OFR2 predicts that CaSn<sub>2</sub>S<sub>3</sub> (P-3m1) has a cell volume per atom of 23.7 Å³ per atom.